Calculated properties

At the r2SCAN+rVV10 level, TaHgS₂ (P-6m2) shows a density of 8.65 g/cm³, an energy above competing phases of 26 meV/atom, a cohesive energy of 4.71 eV/atom and a states at Fermi level of 0.57 per eV per atom.